Computed values

We ran PBE on BiAgCs2I4Br2 (#139) and found that its CBM effective mass is 0.23 m_e.

We ran PBEsol on the (10-11) surface plane of Au2Ni3 (#166) (t_film = 7.0 Å) and found that its net magnetic moment μ is 0.36 Bohr magnetons per atom.